alpha-Al2O3 (R-3c), Hf on Al's site next to a vacancy of O, charge -1, spin 1, about C1 symmetry, nucleus: O with 4 Al at 1.82 to 2.07 Å, 3.05 Å from the atom with the most spin
functional: hybrid DFT (HSE06)
remark: the ground state is unsure
¹⁷O principal hyperfine coupling constant (smallest in magnitude): -35.1 MHz
principal component of A(¹⁷O) with the second-largest magnitude: -35.9 MHz
largest-magnitude principal value of the ¹⁷O hyperfine tensor: -46.2 MHz
core spin-polarisation contribution to A_iso(¹⁷O): 2.29 MHz

monoclinic O2Zr (P2_1/c, #14), substitutional cobalt impurity at the zirconium site, charge +1, spin 2, about C1 symmetry, nucleus: O with 1 Co at 2.02 Å and 3 Zr at 2.17 to 2.51 Å, 2.02 Å from the atom with the most spin
functional: hybrid DFT (HSE06)
remark: a lower, rearranged state exists; the ground state is unsure
¹⁷O principal hyperfine coupling constant (smallest in magnitude): -1.70 MHz
principal component of A(¹⁷O) with the second-largest magnitude: -4.35 MHz
largest-magnitude principal value of the ¹⁷O hyperfine tensor: -7.92 MHz
core spin-polarisation contribution to A_iso(¹⁷O): -0.52 MHz

m-HfO2, defect pair of a substitutional sulfur impurity at the oxygen site and an interstitial fluorine atom, charge 0, spin 1/2, on the O site with 3 Hf at a mean 2.08 Å, about C1 symmetry, nucleus: O with 3 Hf at 2.06 to 2.12 Å, 2.48 Å from the atom with the most spin
functional: hybrid DFT (HSE06)
remark: this charge is never the stable one
¹⁷O principal hyperfine coupling constant (smallest in magnitude): -14.6 MHz
principal component of A(¹⁷O) with the second-largest magnitude: -15.0 MHz
largest-magnitude principal value of the ¹⁷O hyperfine tensor: -65.9 MHz
core spin-polarisation contribution to A_iso(¹⁷O): 14.2 MHz

ordered Hf0.5Zr0.5O2 (Pc, #7), defect pair of a substitutional fluorine impurity at the oxygen site and a substitutional titanium impurity at the hafnium site, polar orthorhombic phase, Hf and Zr in alternate (001) planes, charge -1, spin 1, on the O site with 2 Hf and 1 Zr at a mean 2.11 Å, about C1 symmetry, nucleus: O with 1 Hf at 2.10 Å, 2 Zr at 2.13 to 2.18 Å and 1 Ti at 2.20 Å, 2.2 Å from the atom with the most spin
functional: hybrid DFT (HSE06)
¹⁷O principal hyperfine coupling constant (smallest in magnitude): -0.96 MHz
principal component of A(¹⁷O) with the second-largest magnitude: 1.81 MHz
largest-magnitude principal value of the ¹⁷O hyperfine tensor: 3.02 MHz
core spin-polarisation contribution to A_iso(¹⁷O): 0.46 MHz